Computed values

PBEsol ΔSCF on r²SCAN+rVV10 geometries predicts that a surface N atom (bonded to H and Si, and to Zr of the adsorbate; accepting an H bond from N; 0.1 Å above the adsorbate-free surface's top heavy atom) beside the adsorbed product of the step N-Zr(NEtMe)3* + NH3 → N-Zr(NH2)(NEtMe)2* + HNEtMe (earlier: Zr(NEtMe)4 binds at N-H and loses NEtMe as HNEtMe) on β-Si3N4(0001) termination carrying 6.0 NH2 + 6.0 NH per nm² (θ = 0.67 nm⁻²) (remark: its lab check passed, but had no case like this; the product may have lower forms) has a core-level N 1s binding energy (from the vacuum level of the adsorbate-free surface, calibrated to one measured line) of 400.31 eV and a core-level N 1s binding-energy shift (relative to the substrate's own line) of -0.24 eV.

r²SCAN ΔSCF on r²SCAN+rVV10 geometries predicts that an N atom (bonded to 2 C and Si, and to Si of the surface) of intact adsorbed SiH(NMe2)3 on dried amorphous SiO2, with strained, exposed Si and 1.4 free OH per nm² (coverage 0.69 per nm²) (remark: its lab check passed, but had no case like this; one small patch, and a learned potential made the glass; the surface is metastable, as it has a lower form; at best metastable, as a reacted form is lower) has a core-level N 1s binding energy (from the vacuum level of the adsorbate-free surface, calibrated to one measured line) of 406.21 eV.

HSE06 ΔSCF on r²SCAN+rVV10 geometries gives an N atom (bonded to 2 H and C, and to Al of the surface; donating an H bond to O) of intact adsorbed aniline on hydroxylated α-Al2O3(0001), with 5.1 terminal OH and 5.1 bridging OH per nm² (coverage 0.73 per nm²) (remark: at best metastable, as a reacted form is lower; a bond of the surface opens) a core-level N 1s binding energy (from the vacuum level of the adsorbate-free surface, calibrated to one measured line) of 406.68 eV.

HSE06 ΔSCF on r²SCAN+rVV10 geometries predicts that a surface N atom (bonded to 2 H and Si, and to Al of the adsorbate; donating an H bond to N; level with the adsorbate-free surface's top heavy atom) beside intact adsorbed AlMe2(OiPr) on Si(100)-(2×1) slab with one NH2 at the same end of every dimer in a row and one H at the opposite end (θ = 0.85 nm⁻²) (remark: its lab check passed, but had no case like this) has a core-level N 1s binding energy (from the vacuum level of the adsorbate-free surface, calibrated to one measured line) of 403.38 eV.

PBEsol ΔSCF on r²SCAN+rVV10 geometries gives an N atom (bonded to 2 H and C, and to Ti of the surface) of intact adsorbed MeNH2 on bare (100) face of TiN (θ = 0.86 nm⁻²) (remark: its lab check passed, but had no case like this) a core-level N 1s binding energy (from the Fermi level, calibrated to one measured line) of 400.82 eV and a core-level N 1s binding-energy shift (relative to the substrate's own line) of 3.39 eV.

PBEsol ΔSCF on r²SCAN+rVV10 geometries predicts that an N atom (in C6H18N3Sn; bonded to 2 C and Sn; one of 2 alike) of the adsorbed product of the step N-H* + Sn(NMe2)4 → N-Sn(NMe2)3* + HNMe2 on AlN(10-10) with one NH2 on each surface Al atom and one H on each surface N atom (θ = 1.08 nm⁻²) (remark: its lab check passed, but had no case like this; the product may have lower forms) has a core-level N 1s binding energy (from the vacuum level of the adsorbate-free surface, calibrated to one measured line) of 401.49 eV and a core-level N 1s binding-energy shift (relative to the substrate's own line) of 0.54 eV.

r²SCAN ΔSCF on r²SCAN+rVV10 geometries predicts that an N atom (in C9H24N3Zr; bonded to 2 C and Zr, and to 2 Mo of the surface) of reacted Zr(NEtMe)4 (split into C9H24N3Zr (on Mo and O) and C3H8N (on Mo)) on Mo(110) with one threefold-site O atom per two top-layer Mo atoms (2×1 periodicity) (θ = 0.55 nm⁻²) (remark: its lab check passed, but had no case like this; other products may be lower) has a core-level N 1s binding energy (from the Fermi level, calibrated to one measured line) of 398.49 eV.

PBEsol ΔSCF on r²SCAN geometries gives an N atom (bonded to 6 Ta at 2.19 to 2.29 Å; 3.1 Å from the defect's centre; 2.3 Å into the electrode from the electrode's outer plane) at an N vacancy (in the electrode's outer plane) in a stack of TaN(001)–amorphous Al2O3–TaN(001) junction with O added at an areal density of 4.8 nm⁻² (remark: atoms' shifts narrowly missed their lab check; one small model of the interface; the stack has a lower, rebuilt form) a core-level N 1s binding energy (from the Fermi level, calibrated to one measured line) of 398.16 eV, a core-level N 1s binding-energy shift (relative to the mean line inside the electrode without the defect) of -0.27 eV, an initial-state part of the N 1s shift (relative to the mean line inside the electrode without the defect) of -0.20 eV and a final-state (screening) part of the N 1s shift (relative to the mean line inside the electrode without the defect) of -0.07 eV.

RPBE ΔSCF on r²SCAN+rVV10 geometries gives an N atom (in C8H24N4Ta; bonded to 2 C and Ta, and to W of the surface; one of 3 alike) of the adsorbed product of the step Ta(NMe2)5 → Ta(NMe2)4* + NMe2* on clean W(110) (θ = 0.88 nm⁻²) (remark: its lab check passed, but had no case like this; the product may have lower forms) a core-level N 1s binding energy (from the Fermi level, calibrated to one measured line) of 399.22 eV.

RPBE ΔSCF on r²SCAN+rVV10 geometries gives an N atom (bonded to 2 C and Hf; one of 2 alike) of intact adsorbed Hf(NMe2)4 on clean Pt(111) (θ = 0.94 nm⁻²) (remark: its lab check passed, but had no case like this) a core-level N 1s binding energy (from the Fermi level, calibrated to one measured line) of 397.42 eV.

HSE06 ΔSCF on r²SCAN+rVV10 geometries gives an N atom (in C6H18HfN3; bonded to 2 C and Hf) of the adsorbed product of the step Hf(NMe2)4 → Hf(NMe2)3* + NMe2* on pristine (010) facet of β-phase Ga2O3 (θ = 0.73 nm⁻²) (remark: its lab check passed, but had no case like this; the surface is metastable, as it has a lower form; the product may have lower forms) a core-level N 1s binding energy (from the vacuum level of the adsorbate-free surface, calibrated to one measured line) of 403.93 eV.

r²SCAN ΔSCF gives an N atom (bonded to 5 Ta at 2.02 to 2.32 Å; 2.3 Å from the defect's centre; 1.4 Å into the electrode from the electrode's outer plane) at interstitial O (3.2 Å into the electrode from the electrode's outer plane) in a stack of TaN(001)–amorphous HfO2–TaN(001) junction with O added at an areal density of 4.8 nm⁻² (remark: atoms' shifts narrowly missed their lab check; one small model of the interface; the stack has a lower, rebuilt form; includes a wider rearrangement of the stack) a core-level N 1s binding energy (from the Fermi level, calibrated to one measured line) of 396.94 eV and a core-level N 1s binding-energy shift (relative to the mean line inside the electrode without the defect) of -1.08 eV.

r²SCAN ΔSCF on r²SCAN+rVV10 geometries gives an N atom (in C5H9N2, which has no bond to the surface; bonded to 3 C; one of 2 alike) of reacted 1,3-dimethylimidazol-2-ylidene (turned into C5H9N2 (with H from the slab, with no bond to the surface)) on OH-terminated anatase TiO2(001) (4.7 terminal OH nm⁻²) (θ = 0.78 nm⁻²) (remark: the real surface's full reconstruction is left out; other products may be lower) a core-level N 1s binding energy (from the vacuum level of the adsorbate-free surface, calibrated to one measured line) of 407.86 eV.